Relaxed structures from a DFT study of S on Si's site at the perfect screw dislocation in Si (Fd-3m)

They can include metastable forms and reference structures, such as a clean host or a free molecule. Learned potentials proposed many of the starting structures, and made any amorphous part.

The defect in the dipole's cell (SSi575), relaxed in r2SCAN:
576
Lattice="20.3435 -18.8596 1.9249 19.8426 18.8596 -1.9245 0 0 15.3992" pbc="T T T"
Si 28.888 9.815 -0.953
Si 13.284 8.965 -0.688
Si 26.654 9.075 -0.73
Si 13.281 6.61 -0.625
Si 15.504 9.773 -0.551
Si 24.412 13.01 -0.574
Si 17.762 5.877 -0.461
Si 24.436 5.928 -0.53
Si 19.972 9.041 -0.491
Si 22.194 9.846 -0.533
Si 15.503 12.131 -0.518
Si 22.188 12.205 -0.483
Si 19.98 6.684 -0.449
Si 17.722 12.935 -0.443
Si 17.789 3.523 -0.322
Si 17.701 15.29 -0.313
Si 19.913 16.107 -0.292
Si 13.57 -0.452 0.047
Si 15.735 0.364 -0.031
Si 39.062 0.389 0.008
Si 19.851 18.459 -0.046
Si 5.598 0.44 0.079
Si 28.781 0.53 0.287
Si 24.638 -3.507 0.394
Si 13.504 -2.811 0.359
Si 5.49 2.784 0.359
Si 34.523 3.469 0.388
Si 26.863 -2.7 0.541
Si 32.304 2.648 0.511
Si 11.319 -3.701 0.644
Si 7.721 3.507 0.61
Si 11.305 -6.02 0.719
Si 7.713 5.881 0.706
Si 29.143 -6.672 0.841
Si 30.012 6.67 0.847
Si 29.145 -9.035 0.922
Si 30.018 9.028 0.925
Si 9.054 -6.686 1.046
Si 9.926 9.015 0.973
Si 9.927 6.651 1.051
Si 31.359 -5.902 1.187
Si 27.748 3.685 1.247
Si 27.761 6.005 1.173
Si 12.161 9.761 1.193
Si 25.544 9.85 1.243
Si 31.351 -3.527 1.282
Si 12.204 2.679 1.348
Si 14.409 5.845 1.346
Si 25.543 12.215 1.303
Si 6.765 -2.666 1.377
Si 16.631 6.646 1.439
Si 23.321 6.709 1.406
Si 16.625 9.003 1.391
Si 23.317 9.066 1.375
Si 18.846 9.808 1.433
Si 14.38 12.912 1.394
Si 4.546 -3.486 1.499
Si 33.584 -2.803 1.531
Si 25.562 2.796 1.53
Si 14.425 3.486 1.49
Si 21.102 5.905 1.483
Si 18.838 12.163 1.476
Si 21.056 12.97 1.466
Si 10.286 -0.551 1.602
Si 18.913 2.737 1.636
Si 21.124 3.548 1.615
Si 21.029 15.324 1.605
Si 33.472 -0.459 1.809
Si 25.498 0.437 1.841
Si 23.334 -0.381 1.916
Si 2.196 0.424 1.901
Si 12.404 0.354 1.882
Si 18.987 0.386 1.903
Si 35.697 0.359 1.91
Si 16.782 -0.431 1.952
Si 6.677 -0.341 2.027
Si 19.156 -16.117 2.18
Si 21.364 -15.298 2.189
Si 21.279 -3.533 2.208
Si 16.83 -2.783 2.185
Si 19.1 -6.685 2.323
Si 14.619 -3.588 2.289
Si 23.49 -2.722 2.257
Si 35.652 2.703 2.264
Si 4.365 3.571 2.285
Si 21.36 -12.935 2.353
Si 16.872 -12.226 2.379
Si 23.58 -12.156 2.414
Si 16.858 -9.875 2.411
Si 14.629 -5.943 2.42
Si 21.314 -5.885 2.359
Si 14.648 -13.028 2.465
Si 23.568 -9.805 2.461
Si 19.046 -9.024 2.46
Si 25.789 -6.63 2.517
Si 10.155 -2.774 2.512
Si 12.408 -9.089 2.625
Si 25.79 -8.983 2.579
Si 12.415 -6.741 2.631
Si 28.038 -3.497 2.586
Si 31.151 3.482 2.556
Si 28.028 -5.865 2.705
Si 8.817 2.865 2.657
Si 31.148 5.848 2.697
Si 28.801 0.561 2.809
Si 8.711 0.559 2.931
Si 28.891 9.828 2.903
Si 7.933 -5.867 3.037
Si 11.061 5.849 3.045
Si 32.508 -6.748 3.11
Si 28.903 2.867 3.086
Si 26.661 9.074 3.148
Si 7.946 -3.498 3.155
Si 30.247 -2.772 3.228
Si 11.065 3.482 3.184
Si 13.284 6.636 3.231
Si 26.659 6.716 3.159
Si 13.277 8.998 3.168
Si 24.436 5.933 3.329
Si 15.504 9.781 3.3
Si 22.19 9.839 3.315
Si 15.497 12.137 3.332
Si 24.407 13 3.265
Si 34.712 -3.591 3.449
Si 17.756 5.869 3.387
Si 19.975 6.678 3.397
Si 19.969 9.035 3.356
Si 22.186 12.197 3.364
Si 17.716 12.942 3.409
Si 3.395 -2.715 3.479
Si 15.563 2.697 3.473
Si 17.779 3.512 3.524
Si 24.452 3.579 3.455
Si 17.693 15.298 3.541
Si 36.924 -2.785 3.552
Si 22.242 2.768 3.561
Si 19.905 16.108 3.563
Si 26.767 -0.339 3.713
Si 3.242 -0.372 3.817
Si 36.874 -0.431 3.783
Si 15.607 0.354 3.828
Si 22.29 0.417 3.83
Si 39.081 0.384 3.834
Si 19.832 18.458 3.829
Si 13.381 -0.46 3.929
Si 20.1 -0.402 3.857
Si 5.409 0.436 3.897
Si 32.497 0.355 3.856
Si 22.496 -16.083 4.097
Si 18.028 -15.348 4.14
Si 17.954 -3.574 4.118
Si 20.163 -2.754 4.105
Si 30.377 -0.549 4.137
Si 24.637 -3.486 4.243
Si 13.491 -2.805 4.209
Si 5.475 2.793 4.211
Si 34.517 3.486 4.25
Si 18.002 -12.992 4.281
Si 24.697 -12.936 4.344
Si 20.223 -12.189 4.28
Si 20.241 -9.836 4.312
Si 15.756 -6.728 4.329
Si 22.444 -6.656 4.305
Si 17.976 -5.937 4.256
Si 13.534 -12.242 4.437
Si 15.76 -9.082 4.367
Si 22.452 -9.014 4.361
Si 24.665 -5.848 4.398
Si 26.856 -2.665 4.363
Si 32.295 2.679 4.39
Si 26.917 -12.153 4.51
Si 13.536 -9.889 4.501
Si 26.916 -9.8 4.524
Si 11.259 -3.527 4.459
Si 7.66 3.683 4.496
Si 11.266 -5.902 4.556
Si 7.674 6.002 4.572
Si 29.148 -6.687 4.696
Si 30.017 6.652 4.688
Si 29.144 -9.045 4.77
Si 9.932 9.026 4.825
Si 30.018 9.015 4.768
Si 9.05 -6.668 4.904
Si 9.925 6.667 4.898
Si 31.4 -6.022 5.021
Si 27.801 5.886 5.037
Si 31.412 -3.703 5.095
Si 27.808 3.511 5.132
Si 12.16 9.777 5.071
Si 25.529 9.873 5.091
Si 6.774 -2.699 5.197
Si 12.214 2.649 5.226
Si 14.408 5.833 5.193
Si 16.625 9.001 5.239
Si 23.311 9.068 5.226
Si 25.53 12.227 5.155
Si 4.551 -3.502 5.336
Si 14.432 3.471 5.344
Si 21.095 5.908 5.332
Si 16.63 6.642 5.289
Si 23.312 6.711 5.257
Si 18.848 9.806 5.282
Si 18.842 12.164 5.322
Si 14.382 12.913 5.254
Si 21.062 12.972 5.313
Si 33.597 -2.813 5.379
Si 25.576 2.789 5.381
Si 8.693 0.531 5.452
Si 18.905 2.737 5.482
Si 21.115 3.553 5.461
Si 21.04 15.329 5.45
Si 33.662 -0.454 5.69
Si 6.574 -0.375 5.731
Si 18.967 0.384 5.73
Si 25.688 0.444 5.659
Si 16.78 -0.441 5.755
Si 23.463 -0.372 5.759
Si 2.196 0.414 5.803
Si 35.827 0.361 5.767
Si 12.303 0.323 5.876
Si 19.165 -16.126 6.025
Si 21.377 -15.316 6.047
Si 16.827 -2.793 6.026
Si 14.616 -3.596 6.134
Si 21.291 -3.528 6.063
Si 23.507 -2.714 6.115
Si 35.673 2.701 6.105
Si 4.36 3.572 6.14
Si 21.358 -12.962 6.187
Si 16.88 -12.215 6.228
Si 19.098 -9.047 6.228
Si 19.099 -6.695 6.192
Si 21.316 -5.884 6.205
Si 14.658 -13.017 6.324
Si 23.575 -12.157 6.259
Si 16.88 -9.858 6.273
Si 23.573 -9.803 6.295
Si 14.632 -5.951 6.26
Si 12.406 -9.091 6.445
Si 25.798 -9.016 6.425
Si 12.409 -6.734 6.432
Si 25.789 -6.654 6.36
Si 28.008 -3.501 6.408
Si 8.824 2.753 6.362
Si 31.121 3.482 6.434
Si 28.013 -5.867 6.548
Si 10.164 -2.883 6.505
Si 31.132 5.851 6.554
Si 30.358 -0.579 6.658
Si 28.89 9.815 6.746
Si 10.269 -0.577 6.781
Si 7.918 -5.863 6.896
Si 30.257 -2.885 6.935
Si 11.045 5.844 6.887
Si 32.503 -6.728 7.008
Si 7.916 -3.498 7.034
Si 11.032 3.477 7.006
Si 26.65 6.727 6.96
Si 13.284 8.965 7.013
Si 26.654 9.075 6.97
Si 28.912 2.758 7.079
Si 13.281 6.61 7.076
Si 24.412 13.009 7.126
Si 17.761 5.877 7.239
Si 24.435 5.929 7.17
Si 19.971 9.041 7.209
Si 15.503 9.773 7.15
Si 22.193 9.846 7.167
Si 15.503 12.131 7.182
Si 22.188 12.204 7.217
Si 34.709 -3.593 7.304
Si 3.415 -2.719 7.324
Si 15.58 2.704 7.329
Si 24.447 3.574 7.299
Si 19.979 6.684 7.25
Si 17.721 12.934 7.257
Si 36.919 -2.783 7.413
Si 22.235 2.768 7.402
Si 17.79 3.523 7.378
Si 17.701 15.29 7.387
Si 19.913 16.105 7.409
Si 32.393 0.322 7.561
Si 22.287 0.415 7.634
Si 13.571 -0.454 7.747
Si 3.372 -0.376 7.678
Si 20.081 -0.402 7.684
Si 26.664 -0.37 7.706
Si 36.872 -0.433 7.681
Si 15.736 0.361 7.668
Si 39.062 0.385 7.708
Si 19.852 18.458 7.654
Si 5.597 0.439 7.777
Si 22.492 -16.093 7.96
Si 18.04 -15.341 7.983
Si 17.946 -3.567 7.973
Si 20.156 -2.753 7.95
Si 28.783 0.533 7.986
Si 18.014 -12.988 8.123
Si 20.231 -12.181 8.114
Si 22.443 -6.663 8.15
Si 17.968 -5.923 8.107
Si 24.646 -3.503 8.096
Si 13.506 -2.813 8.06
Si 5.489 2.783 8.056
Si 34.523 3.469 8.086
Si 24.695 -12.933 8.195
Si 20.231 -9.828 8.156
Si 15.753 -9.083 8.214
Si 22.447 -9.019 8.198
Si 15.748 -6.726 8.183
Si 24.664 -5.862 8.243
Si 26.866 -2.694 8.241
Si 32.304 2.648 8.21
Si 13.523 -12.231 8.288
Si 13.525 -9.867 8.348
Si 11.32 -3.702 8.344
Si 7.72 3.508 8.308
Si 26.908 -12.132 8.406
Si 26.913 -9.782 8.398
Si 11.309 -6.021 8.418
Si 7.713 5.883 8.403
Si 29.145 -6.671 8.541
Si 30.013 6.67 8.545
Si 29.147 -9.035 8.621
Si 30.024 9.029 8.622
Si 9.056 -6.686 8.745
Si 9.924 9.016 8.674
Si 9.927 6.651 8.751
Si 31.359 -5.901 8.887
Si 27.747 3.686 8.946
Si 27.761 6.005 8.872
Si 12.16 9.761 8.894
Si 25.544 9.85 8.942
Si 31.352 -3.526 8.982
Si 12.205 2.679 9.047
Si 14.41 5.845 9.045
Si 25.544 12.214 9.002
Si 6.764 -2.666 9.077
Si 16.631 6.646 9.139
Si 23.321 6.708 9.106
Si 16.625 9.003 9.091
Si 23.316 9.066 9.075
Si 18.845 9.807 9.133
Si 14.38 12.913 9.095
Si 4.545 -3.487 9.199
Si 33.584 -2.803 9.231
Si 25.562 2.796 9.23
Si 14.425 3.487 9.189
Si 21.102 5.905 9.182
Si 18.838 12.163 9.176
Si 21.056 12.969 9.166
Si 10.287 -0.551 9.302
Si 18.913 2.737 9.336
Si 21.124 3.549 9.314
Si 21.029 15.323 9.305
Si 33.472 -0.459 9.508
Si 25.498 0.438 9.54
Si 23.334 -0.38 9.616
Si 2.199 0.418 9.605
Si 12.405 0.354 9.581
Si 18.987 0.387 9.602
Si 35.697 0.359 9.608
Si 16.782 -0.433 9.651
Si 6.677 -0.34 9.725
Si 19.158 -16.123 9.877
Si 21.37 -15.309 9.899
Si 21.28 -3.538 9.909
Si 16.834 -2.786 9.886
Si 21.354 -12.955 10.027
Si 19.094 -6.702 10.04
Si 21.309 -5.891 10.047
Si 14.622 -3.59 9.991
Si 23.49 -2.722 9.955
Si 35.652 2.703 9.962
Si 4.365 3.57 9.983
Si 16.878 -12.222 10.069
Si 23.569 -12.149 10.106
Si 16.876 -9.866 10.123
Si 23.572 -9.793 10.134
Si 19.093 -9.057 10.085
Si 14.634 -5.945 10.12
Si 14.655 -13.028 10.162
Si 25.793 -6.628 10.213
Si 10.155 -2.774 10.212
Si 12.417 -9.089 10.322
Si 25.79 -8.983 10.278
Si 12.419 -6.741 10.331
Si 28.04 -3.496 10.285
Si 31.151 3.481 10.255
Si 28.029 -5.863 10.404
Si 8.817 2.865 10.354
Si 31.148 5.847 10.396
Si 28.802 0.561 10.508
Si 8.711 0.559 10.63
Si 28.893 9.828 10.6
Si 7.934 -5.867 10.736
Si 11.061 5.849 10.743
Si 32.508 -6.748 10.81
Si 28.902 2.867 10.785
Si 26.662 9.074 10.846
Si 7.947 -3.498 10.855
Si 30.249 -2.771 10.928
Si 11.065 3.483 10.883
Si 13.285 6.635 10.931
Si 26.66 6.716 10.858
Si 13.277 8.998 10.868
Si 24.436 5.933 11.029
Si 15.504 9.781 11
Si 22.19 9.839 11.014
Si 15.497 12.138 11.032
Si 24.408 12.999 10.965
Si 34.712 -3.59 11.149
Si 17.756 5.87 11.087
Si 19.975 6.678 11.097
Si 19.969 9.034 11.056
Si 22.186 12.196 11.064
Si 17.716 12.942 11.109
Si 3.395 -2.718 11.181
Si 15.563 2.697 11.171
Si 17.779 3.513 11.224
Si 24.452 3.578 11.154
Si 17.693 15.298 11.241
Si 36.925 -2.784 11.252
Si 22.241 2.769 11.261
Si 19.905 16.109 11.263
Si 26.766 -0.34 11.412
Si 3.243 -0.377 11.519
Si 36.874 -0.429 11.483
Si 15.607 0.356 11.526
Si 22.289 0.418 11.529
Si 39.082 0.386 11.533
Si 19.832 18.46 11.529
Si 13.382 -0.46 11.628
Si 20.099 -0.4 11.556
Si 5.409 0.434 11.598
Si 32.497 0.355 11.556
Si 22.497 -16.091 11.8
Si 18.028 -15.349 11.834
Si 17.954 -3.572 11.827
Si 20.162 -2.752 11.802
Si 30.378 -0.548 11.837
Si 24.636 -3.485 11.941
Si 13.491 -2.804 11.907
Si 5.477 2.793 11.908
Si 34.515 3.485 11.947
Si 18.004 -12.994 11.971
Si 24.695 -12.938 12.028
Si 20.225 -12.189 11.957
Si 20.239 -9.837 12.004
Si 22.45 -9.013 12.04
Si 15.756 -6.727 12.036
Si 22.441 -6.655 11.996
Si 17.974 -5.933 11.956
Si 13.535 -12.242 12.132
Si 15.764 -9.081 12.062
Si 24.663 -5.848 12.093
Si 26.856 -2.665 12.062
Si 32.293 2.679 12.09
Si 26.915 -12.152 12.207
Si 13.538 -9.889 12.206
Si 26.908 -9.798 12.221
Si 11.259 -3.526 12.159
Si 7.662 3.682 12.194
Si 11.267 -5.901 12.255
Si 7.673 6.001 12.268
Si 29.147 -6.686 12.394
Si 30.016 6.652 12.387
Si 29.138 -9.044 12.471
Si 9.929 9.024 12.524
Si 30.016 9.015 12.467
Si 9.051 -6.668 12.603
Si 9.924 6.666 12.596
Si 31.4 -6.021 12.721
Si 27.801 5.885 12.736
Si 31.413 -3.701 12.795
Si 27.808 3.51 12.831
Si 12.158 9.777 12.771
Si 25.53 9.872 12.789
Si 6.774 -2.699 12.897
Si 12.214 2.649 12.925
Si 14.409 5.833 12.892
Si 16.626 9.001 12.938
Si 23.312 9.068 12.925
Si 25.531 12.226 12.855
Si 4.551 -3.503 13.037
Si 14.432 3.47 13.042
Si 21.095 5.908 13.031
Si 16.631 6.641 12.989
Si 23.313 6.711 12.957
Si 18.848 9.806 12.981
Si 18.842 12.164 13.022
Si 14.382 12.914 12.954
Si 21.063 12.972 13.012
Si 33.599 -2.81 13.079
Si 25.576 2.787 13.08
Si 21.04 15.33 13.15
Si 8.693 0.531 13.151
Si 18.904 2.738 13.181
Si 21.115 3.553 13.161
Si 6.575 -0.374 13.431
Si 33.665 -0.449 13.39
Si 18.966 0.387 13.428
Si 25.687 0.442 13.358
Si 16.778 -0.434 13.453
Si 23.461 -0.373 13.458
Si 2.196 0.417 13.502
Si 35.831 0.368 13.467
Si 12.303 0.323 13.575
Si 19.165 -16.121 13.721
Si 16.823 -2.783 13.723
Si 21.374 -15.311 13.751
Si 14.615 -3.593 13.834
Si 21.288 -3.523 13.761
Si 23.506 -2.714 13.813
Si 35.674 2.711 13.805
Si 4.363 3.57 13.84
Si 21.364 -12.944 13.864
Si 16.871 -12.222 13.915
Si 19.042 -9.024 13.853
Si 19.101 -6.682 13.906
Si 21.316 -5.88 13.896
Si 14.65 -13.019 14.023
Si 23.585 -12.164 13.954
Si 16.858 -9.872 13.987
Si 23.566 -9.814 13.966
Si 14.628 -5.947 13.96
Si 12.402 -9.088 14.145
Si 25.792 -9.012 14.132
Si 12.406 -6.732 14.134
Si 25.784 -6.653 14.056
Si 28.007 -3.501 14.106
Si 8.824 2.753 14.062
Si 31.119 3.481 14.135
Si 28.011 -5.868 14.247
Si 10.163 -2.882 14.204
Si 31.129 5.85 14.255
Si 30.359 -0.579 14.358
Si 10.269 -0.576 14.48
Si 7.918 -5.863 14.595
Si 30.256 -2.885 14.634
Si 11.044 5.844 14.587
Si 32.502 -6.727 14.708
Si 7.916 -3.498 14.734
Si 11.032 3.476 14.705
Si 26.651 6.726 14.661
Si 28.911 2.756 14.779
Si 34.709 -3.592 15.004
Si 3.414 -2.718 15.023
Si 15.579 2.706 15.029
Si 24.447 3.573 14.998
Si 36.919 -2.781 15.112
Si 22.235 2.768 15.101
Si 32.394 0.323 15.261
Si 22.287 0.415 15.333
Si 3.372 -0.373 15.377
Si 20.08 -0.4 15.381
Si 26.661 -0.375 15.407
Si 36.872 -0.431 15.381
Si 20.154 -2.751 15.649
Si 22.493 -16.087 15.658
Si 18.051 -15.331 15.681
Si 17.942 -3.557 15.669
Si 17.995 -12.968 15.823
Si 20.235 -12.258 15.816
Si 22.423 -6.654 15.849
Si 17.959 -5.912 15.805
Si 24.697 -12.935 15.896
S 20.225 -9.831 15.857
Si 15.737 -9.079 15.916
Si 22.55 -8.997 15.899
Si 15.742 -6.722 15.883
Si 24.66 -5.874 15.943
Si 13.519 -12.231 15.988
Si 26.911 -12.134 16.106
Si 13.512 -9.867 16.052
Si 26.909 -9.784 16.1
